Computed values

1. 3R-ZrCl₂ (R3m): r²SCAN+D4 formation enthalpy -2.02 eV/atom; vs measured: ZrCl2 (phase not stated): formation enthalpy -502 kJ/mol (298.15 K)
2. In₂MgSiP₄ (Pc): DFT (r2SCAN) formation enthalpy -0.44 eV/atom
3. TiCuGe (Pnma): DFT-PBE formation enthalpy -0.43 eV/atom
4. manganese vanadium oxide (Mn₂V₃O₈) (R3̄): r²SCAN+U formation enthalpy -2.29 eV/atom